LAK on r²SCAN geometries gives a Ga atom (neighbours O at 1.90, 1.90, 1.94, 1.95 and 1.95 Å; nearest metal Ga at 2.89 Å; 4.53 Å from the defect) at an O vacancy (charge +1; the missing O was bonded to 1 In, 2 Ga and 1 Zn; nearest metals Ga at 1.7 Å, Zn at 2.0 Å, Ga at 2.3 Å, In at 2.4 Å and Ga at 3.5 Å) in a-In–Ga–Zn–O with cation ratio In:Ga:Zn = 1:4:1 (remark: not checked against measurements; a learned potential made the glass; the isotropic part lacks core polarization; this form is never the stable one in HSE06) an a_iso for ⁶⁹Ga of 56.1 MHz, a ⁶⁹Ga principal hyperfine coupling (smallest in magnitude) of 53.4 MHz, a gallium-69 principal hyperfine parameter A of intermediate magnitude of 53.6 MHz and a largest-magnitude principal value of the ⁶⁹Ga hyperfine tensor of 61.3 MHz.